1. gas-phase dissociation LaCl2(NMe2) → LaCl2 + NMe2: PBE0-D3(BJ)//ωB97X-D3(BJ) (remark: not checked against measurements) bond dissociation energy at 0 K 3.60 eV
2. gaseous InH2(OH2), name: aquadihydridoindium: ωB97M-V without VV10//ωB97X-D3(BJ) dipole moment 2.94 D
3. hydrolytic scission of the Si–N linkage of Si(NHSiH3)2(OH)-NHSiH3, a molecular model of silicon nitride, facilitated by 1,2-diaminoethane in aqueous medium, 3 extra explicit H2O, [etchant] = 1 M, associative pathway: ωB97M-V/SMD//B3LYP-D4 (remark: this method missed its lab check) electronic energy of the third intermediate relative to the separated reactants (adduct) -46.2 kJ/mol, electronic energy of the fourth transition state relative to the separated reactants (Si-N breaks) -43.5 kJ/mol, electronic energy of the product complex relative to the separated reactants -69.7 kJ/mol
4. gaseous RuMeCl2⁺, triplet, cation of: dichloro(methyl)ruthenium: ωB97X-D3(BJ) (remark: a ground state's spin is unsure) Hirshfeld charge on the Ru atom 0.74 e, Hirshfeld charge on the methyl ligand 0.14 e, Hirshfeld charge on each Cl atom 0.06 e, Hirshfeld spin population on the Ru atom 1.57, Hirshfeld spin population on the methyl ligand -0.03, Hirshfeld spin population on each Cl atom 0.23